Computed values

formula & symmetry & observed & theory & remark & formation enthalpy [eV/atom] \\
\hline
Zr$_{2}$TaGe$_{2}$ & P4/mbm & - & MS-PBEl & doubtful: it includes the strain energy of another functional's geometry & -0.79 \\
MgNi2Sb & Fm-3m & - & DFT-r2SCAN & - & -0.20 \\
NiSe & P4$_{2}$/mnm & NiSe (phase not stated): formation enthalpy -14.1 kcal/mol, or -0.306 eV/atom (298 K) & MS0 & doubtful: it includes the strain energy of another functional's geometry & -0.17 \\
Mg$_{2}$SeI$_{2}$ & P$\bar{3}$m1 & - & rVV10 & - & -1.32 \\
CaCu$_{3}$Si$_{2}$Ge$_{2}$O$_{12}$ & C2/m & - & DFT-r2SCAN & - & -1.93 \\
ordered In$_{0.25}$Al$_{0.75}$P$_{0.5}$As$_{0.5}$ & Cm & - & DFT-r2SCAN & - & -0.60 \\
Nb$_{8}$ReWMo$_{2}$ & C2/m & - & DFT-r2SCAN & doubtful: it includes the strain energy of another functional's geometry & -0.14 \\
AgIn$_{8}$ & I4/mmm & - & DFT-PBEsol & - & 0.02 \\
YTiSi$_{2}$O$_{7}$ & C2 & - & DFT-r2SCAN & - & -3.28 \\
Sc2AlInN4 & Pm & - & GAM & - & -0.55 \\
Pt$_{4}$AgZn$_{5}$ & P4/mmm & - & r²SCAN+SOC & doubtful: it includes the strain energy of another functional's geometry & -0.48 \\
KZnP & P$\bar{6}$m2 & - & DFT-r2SCAN & - & -0.58 \\
ordered Ba$_{0.5}$Sr$_{2.5}$Pd$_{2}$Cd$_{2}$ & C2 & - & DFT-PBEsol & doubtful: it relaxed to a cell whose proportions differ from the given one's by over 8% & -0.41 \\
PtZn7 & Fm-3m & - & DFT-HSE06 & - & -0.20 \\
Si4As3NO2 & P1 & - & DFT-PBEsol & - & -0.86 \\
ZrGe$_{2}$N$_{4}$ & Cc & - & DFT-r2SCAN & doubtful: two programs disagree under PBEsol & -0.60 \\
Rb$_{2}$Li$_{2}$SiO$_{4}$ & P$\bar{1}$ & - & SevenNet-0+D3(BJ) (machine-learned potential) & - & -2.32 \\
Ga$_{5}$N$_{2}$As$_{2}$Sb & R3m & - & DFT-HSE06 & doubtful: it includes the strain energy of another functional's geometry & -0.02 \\
In$_{4}$Al$_{2}$P$_{2}$Sb$_{3}$As & Pm & - & DFT-PBEsol & - & -0.16 \\
CsZnInCl$_{6}$ & P312 & - & BEEF-vdW & doubtful: it includes the strain energy of another functional's geometry & -1.45 \\
AgTlGeF$_{6}$ & P312 & - & DFT-PBEsol & - & -2.01 \\
HfTiPt$_{9}$In & I4/mmm & - & DFT-PBEsol & - & -0.83 \\
SrAu$_{2}$ZnGa & I$\bar{4}$m2 & - & DFT-HSE06 & doubtful: it includes the strain energy of another functional's geometry & -0.54 \\
ordered Hf$_{2}$Te$_{0.25}$Se$_{0.25}$S$_{0.5}$ & Imm2 & - & DFT-PBEsol & - & -0.87 \\
Hf$_{2}$Ni$_{2}$BiSb & C2/m & - & DFT-r2SCAN & doubtful: it includes the strain energy of another functional's geometry & -0.42 \\
ZnPbF$_{6}$ & R$\bar{3}$ & - & DFT-HSE06 & doubtful: it includes the strain energy of another functional's geometry & -2.16 \\
Cu$_{2}$SiTe$_{4}$ & I$\bar{4}$2m & - & r²SCAN+D3(BJ)+SOC & doubtful: it includes the strain energy of another functional's geometry & -0.04 \\
Pd$_{3}$Au$_{4}$Cu & C2/m & - & DFT (LDA) & doubtful: it includes the strain energy of another functional's geometry & -0.04 \\
Ti$_{2}$WAl & P4/mmm & - & DFT (LDA) & doubtful: it includes the strain energy of another functional's geometry & -0.30 \\
ReW$_{3}$Se$_{4}$Te$_{4}$ & Imm2, orthorhombic & - & r²SCAN+D3(BJ) & - & -0.27 \\
Mg$_{2}$ScZn & P4mm & - & r²SCAN-L & doubtful: it includes the strain energy of another functional's geometry & -0.13 \\
Rb$_{4}$IrO$_{4}$ & I4/m & - & DFT (LDA) & not the ground state; doubtful: it includes the strain energy of another functional's geometry & -1.49 \\